Simulation summary

We ran r2SCAN+rVV10 on C4H4N4Cl2 in P2_1/c and found that its hole mass 8° off the a-axis is 2.8 m_e, its valence-band hole effective mass at an angle of 8° to the reciprocal axis c* is 14 m_e and its hole effective mass along b is 46 m_e. When Na3SF in Pnma is calculated with DFT (r2SCAN), the a-axis hole mass mh,a is 1.3 m_e, the hole mass parallel to the c-axis is 1.4 m_e and the hole effective mass along b is 5.6 m_e. We ran DFT (r2SCAN) on Sr2FeN2 in C2/m and found that its a-axis hole mass mh,a is 1.0 m_e, its hole effective mass along b is 3.6 m_e and its hole effective mass perpendicular to the ab plane is 32 m_e. We ran r2SCAN+U on Ag3CoCl2F6 in P-1 and found that its hole effective mass at 20° from [101] is 1.9 m_e, its hole effective mass at 12° from the b axis is 3.0 m_e and its hole effective mass at 11° from [10−1] is 7.3 m_e. When RbTl2Ni2F7 in I4/mmm is calculated with r2SCAN+U, the ab-plane hole mass is 1.3 m_e. When Ge3As2Te6 in R-3m is calculated with r2SCAN+rVV10, the ab-plane hole mass is 0.14 m_e and the hole mass parallel to the c-axis is 0.88 m_e. We ran r2SCAN+rVV10 on AcPaS4 in P4/mmm and found that its ab-plane hole mass is 0.41 m_e and its hole mass parallel to the c-axis is 2.0 m_e. We ran r2SCAN+rVV10 on SrCdBiI in R-3m and found that its ab-plane hole mass is 0.43 m_e and its hole mass parallel to the c-axis is 39 m_e. When Fr2ThF6 in P-62m is calculated with DFT (r2SCAN), the ab-plane hole mass is 20 m_e and the hole mass parallel to the c-axis is 14 m_e. When Na3LiBi2O6 in C2/m is calculated with DFT (r2SCAN), the hole effective mass along b is 2.2 m_e, the hole effective mass perpendicular to the bc plane is 4.9 m_e and the hole mass parallel to the c-axis is 12 m_e. We ran DFT (r2SCAN) on Ba2BiNpO6 in C2/m and found that its valence-band hole effective mass at an angle of 19° to the reciprocal axis c* is 6.5 m_e and its hole effective mass along b is 25 m_e. When ZnBeTe2 in P-4m2 is calculated with r2SCAN+rVV10, the ab-plane hole mass is 0.38 m_e and the hole mass parallel to the c-axis is 0.48 m_e. When CuInGeS4 in I-4 is calculated with DFT (r2SCAN), the ab-plane hole mass is 1.4 m_e and the hole mass parallel to the c-axis is 1.8 m_e. When K2Tl2Se2S in C2/m is calculated with r2SCAN+rVV10, the hole eff. mass (5° from bc-plane normal) is 0.19 m_e, the hole effective mass along b is 1.1 m_e and the effective mass of holes at 5° to the c-axis is 4.0 m_e. When Rb2CaThO4 in P2/m is calculated with DFT (r2SCAN), the hole effective mass at 8° from [10−1] is 0.82 m_e, the hole effective mass along b is 4.2 m_e and the hole effective mass at 2° from [101] is 5.1 m_e. We ran DFT (r2SCAN) on Ti3Ni4Sb4 in I-42m and found that its ab-plane hole mass is 0.68 m_e and its hole mass parallel to the c-axis is 9.2 m_e.